DFT results

At the PBE level, BaAu [No. 62] shows a magnetic moment of 0.00 μB per atom.
At the VASP (PBEsol with hybrid band edges) level, arsenic-doped ZnTe with a dopant concentration of 10^19.95 cm⁻³, grown at 1000 °C and anion share 0.15 shows a log10 of the holes per cm³ of 19.80, an acceptor level of 0.0495 eV, a log10 of the compensating charge per cm³ of 19.4 and a supersaturation of 0.142 eV.